Simulation summary

Within r2SCAN+U, monoclinic SrCuRuO6 (C2, No. 5) is found to have a magnitude of the Cu quadrupole coupling constant of 77.6 MHz, a max. NQR freq. (Cu) of 39.1 MHz, a Vzz(Ru) of -2.86 ×10²¹ V/m², an asymmetry parameter η of the Ru EFG tensor of 0.41, a magnitude of the Ru quadrupole coupling constant of 31.8 MHz and a max. NQR freq. (Ru) of 9.25 MHz.
Within r2SCAN+U+rVV10, cubic Rb6VCl8 (Fm-3m, No. 225) is found to have an opposite-spin valence band edge below the VBM of 2.40 eV and an opposite-spin conduction band edge above the CBM of 0.09 eV.
monoclinic K3Cd2SbO6 (C2/m, No. 12) was studied in r2SCAN, where its effective mass of holes at 2° to the a-axis equals 2.7 m0, its hole effective mass along b equals 4.8 m0 and its valence-band hole effective mass at an angle of 2° to the reciprocal axis c* equals 7.5 m0.
orthorhombic SrP5 (Pnma, No. 62) was studied in r2SCAN, where its P–P nearest-neighbor distance equals 2.19 angstrom and its first-neighbor distance r(Sr–P) equals 3.13 angstrom.
orthorhombic Y2PtSe (Cmcm, No. 63) was studied in r2SCAN, where its elastic stiffness C11 equals 137 GPa, its elastic stiffness C12 equals 47.4 GPa, its elastic stiffness C13 equals 81.7 GPa, its elastic stiffness C22 equals 139 GPa, its elastic stiffness C23 equals 80.8 GPa and its elastic stiffness C33 equals 114 GPa.
Within r2SCAN, Ta2NiRh (I4/mmm) is found to have a spectral width of the indefinite-permittivity range of 0.00 eV and an average interband ε₂ between 800 and 2500 nm of 40.
Within r2SCAN+U, monoclinic InCrF4 (C2/c, No. 15) is found to have an electron DOS effective mass of 3.4 m0, a Nc at 300 K of 1.6e+20 cm⁻³, a CB1–CB2 separation within the CBM spin channel of 0.50 eV, a hole effective mass mh* of 0.96 m0, a m*_DOS,h of 2.0 m0 and an effective density of states at the valence band edge at 300 K of 7.1e+19 cm⁻³.
The 119Sn Mössbauer spectrum of rhombohedral CrSnSe3 (R-3, No. 148) was studied in r2SCAN, where its Sn Mössbauer shift δ (w.r.t. CaSnO3 or SnO2) equals 2.92 mm/s, its electric quadrupole splitting at the tin nucleus equals -0.28 mm/s, its Vzz(Sn) equals 3.37 ×10²¹ V/m² and its asymmetry parameter η of the Sn EFG tensor equals 0.00.
Within r2SCAN, orthorhombic MoPt2GeSi2 (Pmc2_1, No. 26) is found to have a color coordinate L* of 73, a color coordinate a* of 2, a b* value of -1 and a CIELAB chroma C* of 2.
NdCl3·6H2O (P2/c) was studied in HSE06 (remark: 4f levels left out), where its calculated Eg equals 7.02 eV.
Within r2SCAN+rVV10, monoclinic Pu2OBr3 (C2/m, No. 12) is found to have a valence-band separation Ev1 − Ev2 within the VBM spin channel of 0.18 eV.
ScTeSe4 (C2/m) was studied in r2SCAN+rVV10, where its Sc 3d orbital occupancy per atom equals 1.6, its Te 5s orbital occupancy per atom equals 1.9, its centroid of the occupied Te 5s PDOS (EF = 0) equals -11.92 eV, its Te 5p orbital occupancy per atom equals 3.2, its Se 4p orbital occupancy per atom equals 4.5 and its centroid of the occupied Se 4p PDOS (EF = 0) equals -2.14 eV.